Simulation summary

Within r2SCAN, a freestanding NW (wire axis ∥ [110], D = 1.28 nm) of Al3Hf (space group I4/mmm) (D0₂₂ structure, 42 atoms per repeat, Al31Hf11) is found to have a share of the bulk's bonds lost in the ideal cut (bonds of up to 3.33 Å) of 21 % and a share of undercoordinated atoms in the ideal cut of 62 %.
Within r2SCAN, a freestanding NW (wire axis ∥ [111], D = 0.43 nm) of hafnium nitride (HfN) (space group Fm-3m) (10 atoms per unit cell, composition Hf5N5) is found to have a share of the bulk's bonds lost in the ideal cut (bonds of up to 2.7 Å) of 53 % and a share of undercoordinated atoms in the ideal cut of 100 %.
A freestanding NW (wire axis ∥ [100], D = 1.04 nm) of titanium disilicide (TiSi2) (space group Cmcm) (21 atoms per unit cell, composition Ti7Si14) was studied in r2SCAN, where its share of the bulk's bonds lost in the ideal cut (bonds of up to 3.1 Å) equals 23 % and its share of undercoordinated atoms in the ideal cut equals 67 %.
A freestanding NW (wire axis ∥ [10-10], D = 0.44 nm) of ditantalum nitride (Ta2N) (space group P-3m1) (6 atoms per unit cell, composition Ta4N2) was studied in r2SCAN, where its share of the bulk's bonds lost in the ideal cut (bonds of up to 2.61 Å) equals 33 % and its share of undercoordinated atoms in the ideal cut equals 100 %.
Within r2SCAN, a freestanding NW (wire axis ∥ [110], D = 0.46 nm) of platinum dialuminide (PtAl2) (space group Fm-3m) (4 atoms per unit cell, composition Al3Pt) is found to have a share of the bulk's bonds lost in the ideal cut (bonds of up to 3.07 Å) of 58 % and a share of undercoordinated atoms in the ideal cut of 100 %.
A freestanding NW (wire axis ∥ [100], D = 0.61 nm) of rhodium silicide (RhSi) (space group Pnma) (12 atoms per unit cell, composition Rh6Si6) was studied in r2SCAN, where its share of the bulk's bonds lost in the ideal cut (bonds of up to 2.89 Å) equals 33 % and its share of undercoordinated atoms in the ideal cut equals 92 %.